A Gaᵢ× center in Ga₆P₂AsSb₃ in P1, No. 1 (24-atom cell, μ_i = μ_i(pure element)) was studied in PET-MAD-S 1.6+D3(BJ) (machine-learned potential), where its formation enthalpy equals 1.79 eV.